According to DFT-r2SCAN, a neutral vacancy on the Zn sublattice (V_{Zn}) (5-fold site) in Sr-Pd-Zn-In compound Sr2Pd4Zn3In (P-4m2, #115) (supercell of 30 atoms) has a DOS within ~0.4 eV of EF of 0.372 states/eV per atom.